Calculated properties

[LDA] Mo6Se8Sn Chevrel phase, Sb on the Sn site, 1 in 4: density of states within about 0.4 eV of the Fermi energy = 0.451 states/eV per atom
[r2SCAN] Al3Ru6Ti2W (space group No. 164), Hf on the Ti site, 1 in 6: a-axis lattice constant = 4.309 Å, lattice constant c = 10.54 Å, mean dopant–neighbour distance over the 14 closest atoms = 2.838 Å, change in cell volume per atom = 0.946 %
[WC] BiInMg (110) surface (space group No. 216), 7.4 Å film: calculated VBM–CBM gap = 0.00 eV
[r2SCAN] La5P4Sb (100) surface (space group No. 12), 18.6 Å film: electron work function = 2.81 eV
[PET-MAD-S 1.6+D3(BJ) (machine-learned potential)] Ga8S4SeTe3 (space group No. 1), neutral native Te interstitial, 32-atom cell, from the pure elements: defect formation energy = 2.13 eV
[HSEsol] Ag5BiSc6 (space group No. 12), Nb on the Sc site (next to 6 Ag, 2 Bi and 6 Sc), 1 in 12: density of states within about 0.4 eV of the Fermi energy = 0.566 states/eV per atom
[LDA] Ru2Al3 (space group I4/mmm), Ge substituting for Ru, 1 in 10 (remark: doubtful: it includes the strain energy of another functional's geometry): substitutional energy = 2.37 eV
[PBEsol] MoO12Y6 (space group No. 148), S on the O site (next to 4 Y), 1 in 36 (remark: doubtful: the cell isn't fully relaxed): substitutional energy = 4.59 eV
[HSE06] BaO6PbTi2 (space group No. 38), neutral O vacancy (site 4 of 4), 30-atom cell, from the pure elements (remark: doubtful: it includes the strain energy of another functional's geometry): defect formation energy = 5.23 eV
[rVV10] γ-Cl2Pd (space group No. 14), freestanding sheet, 1 layer: E_vac − E_VBM = 6.57 eV
[PBEsol] monoclinic LaO4Ta (001) surface, 7.6 Å film: specific surface energy = 0.92 J/m²
[PBEsol] Pb3SSe2TeZn (space group No. 38): theoretical density = 7.469 g cm⁻³, mean distance to the closest neighbouring atom = 2.693 Å, a-axis lattice constant = 4.313 Å, cell length b = 11.70 Å, lattice constant c = 8.850 Å, avg. NN distance (Te) = 2.650 Å
[SCAN+rVV10] ScNbO4 (space group Pnc2), Ta substituting for Nb, 1 in 8 (remark: doubtful: it includes the strain energy of another functional's geometry): substitutional energy = -0.42 eV
[PBEsol] tetragonal LaO4V (space group No. 141), Gd on the vanadium site, 1 in 6: a-axis lattice constant = 7.437 Å, lattice constant c = 6.573 Å, mean dopant–neighbour distance over the 4 closest atoms = 2.099 Å, change in cell volume per atom = 1.289 %
[vdW-DF-cx] HfO4V (100) surface (space group No. 12), 18.1 Å film: electron affinity χ = 3.95 eV
[r²SCAN+rVV10+SOC] Sn2GeSi (space group I-42d), (110) surface, 8.6 Å film, hydrogen-capped: electron affinity χ = 3.43 eV